Calculated properties

compound & space group & system & method & remark & result \\
\hline
Ag$_2$BiGaSe$_4$ & #82 & - & r2SCAN & - & a-axis lattice constant 6.126 Å; length of lattice vector c 12.07 Å; D$_{calc}$ 5.943 g/cm^3; average distance from each atom to its closest neighbor 2.536 Å \\
RbTaSCl$_4$ & #5 & -2% isotropic strain within the (010) plane & HSE06 & - & computed minimum direct band gap 3.620 eV \\
SnGe$_2$O$_6$ & #162 & - & r2SCAN & - & m$_e$* 0.23 m₀ \\
Ir$_5$Al$_4$Ge & #123 & uniaxial strain ε = +1% along [110] & WC & doubtful & average DOS within approximately ±0.2 eV of the Fermi level 0.348 states/eV per atom \\